DFT results

r2SCAN meta-GGA predicts that ordered ScHf0.5Zr1.5Al3 (C2, monoclinic) (Imm2 ordering, 33% unlike pairs) has a density of states N(E) averaged over approximately EF ± 0.4 eV of 0.708 states/eV per atom.
SOGGA11 gives VCo4Ga3 (P4/mmm, tetragonal) a formation energy of -0.24 eV atom⁻¹.
r2SCAN meta-GGA gives ordered W0.75Mo0.25N (Cm, monoclinic) a volume of 10.2 Å³/atom.
DFT (PBEsol) gives MnFePtNi9 (P4mm) (-1.2% biaxial strain in the (001) plane) a lattice strain Δd/d0 of the (001) planes of 1.406 %.
r2SCAN meta-GGA gives CoAuCu2In8 (I4/mmm, tetragonal) (remark: doubtful: the k-mesh, or the interpolation on it, may be too coarse) an a-axis lattice constant of 6.380 Å and a c lattice constant of 12.46 Å.
TM predicts that K6Bi2SC4O16 (Fd-3, cubic) has a calculated band gap of 0.00 eV.
HISS predicts that TaTi2SiC4 (P3m1) (-4.5% biaxial strain in the (10-10) plane) has a volume of 11.8 Å³/atom.
OFR2 gives FePd8 (I4/mmm, tetragonal) a density of states N(E) averaged over approximately EF ± 0.2 eV of 0.960 states/eV per atom, a near-EF spin polarization of -26.20 % and a maximum local spin moment of 3.368 μ_B.
EAM (force field) predicts that CoAl8 (I4/mmm, tetragonal) has a lowest zone-center optical phonon frequency (negative if imaginary) of 139.1 1/cm.
In experiments on HgCd4S5 (phase not stated), the density is 5.492 g/cm³ (orthorhombic, calculated from X-ray cell). HSE06 hybrid DFT gives HgCd4S5 (I-4) a calculated density of 5.247 g/cm^3, an average nearest-neighbor distance of 2.551 Å, an a-axis lattice constant of 9.327 Å, a c lattice constant of 5.897 Å and a Cd-site bond length averaged over the 4 nearest neighbours of 2.551 Å.
rev-vdW-DF2 predicts that MnPtFe6 (P-6m2, hexagonal) has a magnetic moment of 2.47 Bohr magnetons per atom.
DFT (PBEsol) gives ordered GaP0.6As0.4 (C2, monoclinic) ((010) plane strained biaxially by -2%) a volume of 20.6 Å³/atom.
r2SCAN+rVV10 gives BaAg2Si (R3m, rhombohedral) a formation energy of -0.16 eV atom⁻¹.
SevenNet-0 (machine-learned potential) predicts that PdPt2Sb2 (R-3m, rhombohedral) (+1% axial strain in the [11-20] direction) has an energy relative to the unstrained structure of 0.034 meV per atom and a uniaxial stress (+ tensile, − compressive) of 0.070 GPa.
HSE06 hybrid DFT predicts that La2Pd4Al3Si (P-4m2) (remark: doubtful) has a density of states N(E) averaged over approximately EF ± 0.2 eV of 0.484 states/eV per atom.
r2SCAN meta-GGA predicts that Sc4GaSeS2 (P2/m) has a density of states N(E) averaged over approximately EF ± 0.2 eV of 0.398 states/eV per atom, a modulus of rigidity (Hill average) of 53.18 GPa, a modulus of elasticity (Hill average) of 132.7 GPa, a ν_VRH of 0.247, a longitudinal wave speed cL in a polycrystal of 6.111 km/s and an isotropic aggregate VS of 3.541 km/s.